According to r²SCAN, stannite-type HgCu$_{2}$SiTe$_{4}$ (+2% uniaxial strain along [100], other dimensions held) has a strain energy per atom of 2.387 meV atom⁻¹ and a tension-positive uniaxial stress of 1.436 GPa.
At the r²SCAN level, Rb2KAs in P63/mmc (+1% biaxial strain in the (0001) plane, other dimensions held) shows a strain energy per atom of 0.812 meV atom⁻¹ and an average in-plane normal stress (+ tensile, − compressive) of 0.336 GPa.
At the GGA-PBEsol level, ZnRh$_{5}$Co$_{4}$ in #123 (+2% uniaxial strain along [100], other dimensions held) (remark: doubtful) shows a strain energy per atom of 4.862 meV atom⁻¹.
According to EAM (force field), Mo6Co7 in R-3m (+2.4% uniaxial strain along [0001]) has a strain energy per atom of 4.692 meV atom⁻¹ and a tension-positive uniaxial stress of 4.521 GPa.
According to PET-OMat-S (machine-learned potential), W$_{5}$Ti$_{2}$ in #12 (+0.8% uniaxial strain along [010]) has a strain energy per atom of 0.746 meV atom⁻¹ and a tension-positive uniaxial stress of 1.848 GPa.
According to PET-OMAD-S (machine-learned potential), PtCu$_{4}$Ag$_{2}$ in #44 (+1.2% uniaxial strain along [100]) has a strain energy per atom of 0.679 meV atom⁻¹ and a tension-positive uniaxial stress of 1.335 GPa.
According to SevenNet-l3i5 (machine-learned potential), Nb$_{2}$Ta$_{2}$CN$_{3}$ in #8 (-3% uniaxial strain along [100]) has a strain energy per atom of 12.11 meV atom⁻¹ and a tension-positive uniaxial stress of -11.70 GPa.
According to PET-OMat-S (machine-learned potential), Ir$_{4}$La$_{2}$GeSi$_{3}$ in #115 (-3.6% biaxial strain in the (001) plane, other dimensions held) has a strain energy per atom of 56.87 meV atom⁻¹ and an average in-plane normal stress (+ tensile, − compressive) of -15.37 GPa.
At the GGA-PBEsol level, Ga$_{5}$N$_{2}$P$_{2}$As in #44 (+1% uniaxial strain along [010]) shows a strain energy per atom of 0.830 meV atom⁻¹ and a tension-positive uniaxial stress of 1.564 GPa.
According to r2SCAN+D3(BJ), Cs2U2O7 in C2/m (+2.25% biaxial strain in the (001) plane) has a strain energy per atom of 11.53 meV atom⁻¹ and an average in-plane normal stress (+ tensile, − compressive) of 4.017 GPa.
According to r2SCAN+D3(BJ), C$_{8}$H$_{6}$S$_{2}$ in #14 (+0.75% uniaxial strain along [001]) has a strain energy per atom of 0.018 meV atom⁻¹ and a tension-positive uniaxial stress of 0.051 GPa.
According to N12, Hg4SSeTe2 in I-4 (+2.4% biaxial strain in the (100) plane) has a strain energy per atom of 4.085 meV atom⁻¹ and an average in-plane normal stress (+ tensile, − compressive) of 0.894 GPa.